WC gives LaCuGe (space group P-6m2) (-0.75% (0001) biaxial strain) a lowest optical-branch frequency at the BZ center (negative for an imaginary mode) of 82.04 cm^-1.

DFT-PBEsol gives Ni₅Bi₃In₄ (space group P3m1) a density of electronic states g(E) within roughly 0.4 eV on either side of the Fermi level of 0.657 states/eV per atom.

MACE-MPA-0 (machine-learned potential) predicts that ordered Sn₀.₂₅Ge₀.₇₅S₀.₅Te₀.₅ (space group R-3m) has a B0 of 54 GPa.

GFN1-xTB (tight binding) predicts that PtNb2S6 (space group C2/m) (+2.4% biaxial strain in the (001) plane, other dimensions held) has a calculated energy band gap of 0.0 eV.

PET-OMAD-S (machine-learned potential) gives Sr₃Mg₃In₂Ga (space group P-62m) a ΔHf of -0.3 eV/atom.

DFT (LDA) predicts that PdCo₂Pt₅Ni₂ (space group P2/m) has a density of electronic states g(E) within roughly 0.2 eV on either side of the Fermi level of 1.251 states/eV per atom, a spin polarisation near the Fermi level of -44.03 % and a max. atomic spin moment ms of 1.808 Bohr magnetons.

DFT (LDA) predicts that Fe3Zn (space group Fm-3m) (remark: doubtful: it includes the strain energy of another functional's geometry) has a ΔHf of 0.1 eV/atom.

r²SCAN+D3(BJ) gives C₉H₅N (space group P-1) (at a pressure of 1 GPa) a lowest optical-branch frequency at the BZ center (negative for an imaginary mode) of 34.34 cm^-1.

rVV10 gives InBi₄Se₇ (space group P-3m1) (+2% (0001) biaxial strain) a calculated energy band gap of 0.0 eV.

GW (G0W0 from PBEsol) gives ordered In₀.₅Ga₀.₅S₀.₅Se₀.₅ (space group Pmn2₁) (ε_biax = +2% in the (001) plane, all other strains zero) a calculated energy band gap of 2.2 eV.

DFT-PBEsol predicts that NiAg2Cu2Al5 (space group Cm) has a volume per atom of 15 A^3/atom.

rVV10 gives AsCl₅ (space group P2₁/c) a GH of 5.86 GPa, a modulus of elasticity (Hill average) of 15.18 GPa and a Poisson's ratio (Voigt–Reuss–Hill average) of 0.295.

PET-MAD-S 1.6 (machine-learned potential) predicts that TaC (space group P6₃/mmc) (initially wurtzite) has a GH of 107.7 GPa, a modulus of elasticity (Hill average) of 281.4 GPa, an energy difference ΔE vs. the rock salt (B1) structure of 105.3 meV per atom, a Poisson's ratio (Voigt–Reuss–Hill average) of 0.307, a polycrystalline longitudinal elastic wave velocity vl of 5.596 km s⁻¹ and an isotropic aggregate VS of 2.955 km s⁻¹. Measurements on TaC (B1, Fm-3m) find a shear modulus of 220 GPa (300 K). Measurements on TaC (Fm-3m) find a Young's modulus of 538 GPa (preferred value). Measurements on TaC (face centered cubic, Fm-3m) find a Poisson's ratio of 0.24.

DFT (r2SCAN) predicts that CuCoSnTe4 (space group Imma) has a ΔHf of -0.1 eV/atom.

DFT-PBEsol gives BaYPt₄ (space group F-43m) a lowest optical-branch frequency at the BZ center (negative for an imaginary mode) of 73.86 cm^-1.

DFT-PBEsol predicts that V8Ta (space group I4/mmm) has a volume per atom of 14 A^3/atom.

PBEsol+DMFT predicts that BaCuO6I (space group P312) has a maximum long-time d-shell magnetic moment in the paramagnetic phase of 1.626 Bohr magnetons and a largest instantaneous d-shell moment m_inst of 1.709 Bohr magnetons.

DFT (r2SCAN) predicts that BaCrF₆ (space group R-3m) (FM state) has a density of electronic states g(E) within roughly 0.4 eV on either side of the Fermi level of 0.426 states/eV per atom, a spin polarisation near the Fermi level of 100 % and a max. atomic spin moment ms of 2.017 Bohr magnetons.

DFT-PBEsol gives CrCuPd₆ (space group P4/mmm) (remark: not the ground state) a net magnetization of 0.3 μ_B/atom.

DFT (r2SCAN) predicts that La₂Fe₂O₃S₂ (space group I4/mmm) (+2.4% [110] uniaxial strain, lateral dimensions fixed) has an average nearest-neighbor distance ⟨dNN⟩ of 2.319 Å, a shortest O–X distance (X in the first shell) of 2.037 Å and a d_max from O to its first coordination shell of 2.379 Å.

hybrid DFT (HSE06) gives SrZrP₂O₈ (space group P-3m1) a me* of 0.79 m₀.

DFT-PBEsol gives Cs₄Li₃AgTi₂Te₈ (space group C2) (-2% (001) biaxial strain) a calculated smallest direct gap of 1.368 eV.

DFT (LDA) gives BaZnPbGa₂ (space group Imm2) a volume per atom of 24 A^3/atom.

PET-OMAD-S (machine-learned potential) gives AgZnTe₂ (space group Aem2) a ΔHf of -0.1 eV/atom.